Crystal; Space group; Case; Functional; Result
Zn₂GaVN₄; Pbca, #61; gap: HSE06; the Bethe-Salpeter equation (on r2SCAN's bands); "Bethe-Salpeter binding energy E_b of the first singlet exciton 0.402 eV; E(first bright exciton) − E(S_1) 199 meV; energy difference ΔE between the first non-dark singlet state and the lowest singlet state 129 meV; total oscillator strength of the first bright excitonic transition 0.16 per nm³; polarization-maximized oscillator strength of the lowest bright excitonic transition 0.5 per nm³; singlet–triplet energy gap ΔE_ST 77.7 meV"
Cu₅Sc₃In₂O₁₀; C222₁, #20; gap: HSE06; the Bethe-Salpeter equation (on r2SCAN's bands); "Bethe-Salpeter binding energy E_b of the first singlet exciton 0.274 eV; energy difference ΔE between the first non-dark singlet state and the lowest singlet state 274 meV"
TiGe3Si8N16; Pm; -; the Bethe-Salpeter equation (on r2SCAN's bands); "Bethe-Salpeter binding energy E_b of the first singlet exciton 0.631 eV; energy difference ΔE between the first non-dark singlet state and the lowest singlet state 0.000 meV; singlet–triplet energy gap ΔE_ST 36.9 meV"